{"formula": "double perovskite Ca2AlNbO6(11-1) surface", "xc": "r²SCAN", "valence band maximum below the vacuum level [eV]": 5.41}
{"formula": "Rb2PtC2(10-10) surface", "sg": "P-3m1, no. 164", "xc": "r²SCAN", "valence band maximum below the vacuum level [eV]": 1.60}
{"formula": "Mg2SnS4", "sg": "Pnma", "case": "(100) surface", "xc": "r²SCAN+rVV10", "valence band maximum below the vacuum level [eV]": 6.81}
{"formula": "Ra2CuO2Cl(10-14) surface", "sg": "R-3m, no. 166", "xc": "r²SCAN+U+rVV10", "valence band maximum below the vacuum level [eV]": 3.63}
{"formula": "RbPO3(001) surface", "sg": "Pnma, no. 62", "xc": "r²SCAN+rVV10", "valence band maximum below the vacuum level [eV]": 6.35}
{"formula": "AgCd2AlS4(010) surface", "sg": "Cm, no. 8", "xc": "r²SCAN", "valence band maximum below the vacuum level [eV]": 5.91}
{"formula": "Li6Y(BO3)3(010) surface", "sg": "P21/c, no. 14", "xc": "r²SCAN", "valence band maximum below the vacuum level [eV]": 5.27}
{"formula": "T2-MgAl2C2", "sg": "P-3m1", "case": "(0001) surface", "xc": "r²SCAN+rVV10", "valence band maximum below the vacuum level [eV]": 4.05}